Formula & Symmetry & Case & Theory & Remark & Result \\
\hline
antimony tetroxide (SbO$_{2}$) & Fm-3m, #225 & in the unit cell of BiO$_{2}$ & DFT (PBEsol) & - & c$_{44}$ 14.84 GPa; ν$_{H}$ 0.342; longitudinal sound velocity v$_{l}$ (polycrystalline) 4.837 km/s; aggregate shear-wave velocity V$_{S}$ 2.369 km/s; Debye characteristic temperature from elastic data 333.4 K \\
LaTaTe & P4/nmm, #129 & at 8 GPa & PW91 & - & density of states N(E) averaged over approximately E$_{F}$ ± 0.2 eV 1.422 states/eV per atom \\
W$_{2}$TeO$_{9}$ & Cmmm, #65 & -3.6% [100] uniaxial strain & DFT (PBE) & doubtful & electron band mass 0.26 m0 \\
NbMoS3Se & P3m1 & - & GFN1-xTB (tight binding) & doubtful: it relaxed to a cell whose proportions differ from the given one's by over 8%; without LO-TO splitting & highest phonon wavenumber at q = 0 (without LO–TO splitting) 365 cm-1 \\
NbW & Cmmm, #65 & - & DFT (PBEsol) & - & density of states N(E) averaged over approximately E$_{F}$ ± 0.2 eV 0.625 states/eV per atom \\
ZrRuN2 & R-3m & - & DFT (r2SCAN) & - & mean atomic volume 10.6 Å3/atom \\
ScTaP2 & P-3m1 & +2% biaxial strain in the (0001) plane & PET-MAD-S 1.6 (machine-learned potential) & - & mean atomic volume 17.9 Å3/atom \\
ordered PbS$_{0.5}$Se$_{0.25}$Te$_{0.25}$ & Cmmm, #65 & - & PET-OMAD-S (machine-learned potential) & - & ΔE$_{f}$ -0.46 eV/atom \\
ordered Sc$_{0.5}$Ga$_{0.5}$N & P3m1, #156 & - & PET-MAD-S 1.6 (machine-learned potential) & - & mean atomic volume 12.9 Å3/atom \\
Au$_{4}$C$_{3}$ & R-3m, #166 & at 2.5 GPa & DFT (PBEsol) & - & mean atomic volume 13.8 Å3/atom \\
ZnSc$_{2}$Se$_{4}$ & - & 2D form & DFT (PBEsol) & - & mean nearest-neighbour distance 2.531 angstrom; thickness between the outermost atoms 9.812 angstrom; lattice constant a 4.020 angstrom; average nearest-neighbor distance at the 6-coordinate Zn site 2.669 angstrom \\
BiMnO$_{2}$F$_{2}$ & C2/c, #15 & - & DFT (r2SCAN) & - & magnetic moment per atom 0.67 μB/atom \\